Zr₂NbNi₄Si₄ (Imm2) / r2SCAN / D_calc 6.810 g/cm3 / average distance from each atom to its closest neighbor 2.421 Å / lattice constant a 3.793 Å / b 6.363 Å / c-axis lattice parameter 12.57 Å / mean Nb-site bond distance (CN = 12) 2.756 Å
Sr₂ZrTiN₄ (P4mm) / PET-MAD-S 1.6 (machine-learned potential) / GH 41.72 GPa / modulus of elasticity (Hill average) 111.8 GPa / elastic constant C11 148.6 GPa / elastic constant C12 135.6 GPa / elastic constant C13 74.70 GPa / elastic constant C33 179.3 GPa
CuSn₂ (Fm3̄m) / PBEsol / atomic volume 21.8 Å^3/atom
ZnSiO3 (R3c) / PBEsol / bulk modulus 250 GPa; vs lab value: ZnSiO3 (high-pressure P21/c clinopyroxene): bulk modulus = 68 GPa (K0 of high-pressure phase)
CoTiAl6 (P-6m2) / PBEsol / atomic volume 15.5 Å^3/atom
Ag₈Al (C2/m) / r2SCAN (remark: doubtful: it includes the strain energy of another functional's geometry) / heat of formation -0.01 eV per atom
FeNi5 (P4/mmm), +2% biaxial strain in the (001) plane / HSEsol / total magnetic moment per atom 1.14 Bohr magnetons per atom
Cs₂MnBr₄ (I4/mmm) / HSE06 (remark: not the ground state) / GH 6.95 GPa / modulus of elasticity (Hill average) 18.10 GPa / elastic constant C11 28.77 GPa / elastic constant C12 7.73 GPa / elastic constant C13 9.15 GPa / elastic constant C33 27.82 GPa
SnS (P2₁/m) / rVV10 / me* 0.24 m_e; vs lab value: SnS (orthorhombic, Pnma): electron mass = 0.45 m_e (density-of-states)
RuInO4 (P21/c) / mTASK / near-Fermi-level density of states (DOS, window half-width ≈ 0.4 eV) 0.138 states/eV per atom / spin polarisation near the Fermi level 76.49 % / largest local magnetic moment (spin contribution) 2.184 Bohr magnetons
RbKNaSb (P-3m1) / PET-MAD-S 1.6+D3(BJ) (machine-learned potential) / GH 10.44 GPa / modulus of elasticity (Hill average) 25.13 GPa / elastic constant C11 30.88 GPa / elastic constant C12 7.46 GPa / elastic constant C13 6.13 GPa / elastic constant C33 26.33 GPa
Mn3Al2Sn (Cmmm) / PET-OMat-S (machine-learned potential) / GH 67.99 GPa / modulus of elasticity (Hill average) 168.0 GPa / Poisson's ratio from the Hill-averaged bulk and shear moduli 0.236 / isotropic aggregate VP 5.517 km s⁻¹ / transverse sound velocity vt of the polycrystalline aggregate 3.244 km s⁻¹ / Debye temperature ΘD from the average sound velocity 439.4 K